Simulation summary

| formula | case | theory | remark | result |
|---|---|---|---|---|
| interstitial O at the coincidence interface of RuAl(110) with N-terminated TiN(111) | energetically preferred interstitial site, solute coverage of one atom per 1.64 nm², surface unit cells matched 13:21, relative rotation 11.3°, 1.7% and -1.2% strain on TiN | r²SCAN | not checked against measurements; an idealized interface, with no sites tried inside the TiN | energy change on segregation from an interstitial site in bulk RuAl (negative if energetically favourable) -0.61 eV |
| interstitial C at the Σ5 (210)[001] symmetric tilt grain boundary in RuAl with the CsCl structure | 1.19 nm² per solute atom | PBEsol | not checked against measurements | minimum segregation energy over all sites, referenced to an interstitial site in bulk RuAl (negative = attractive) -0.67 eV |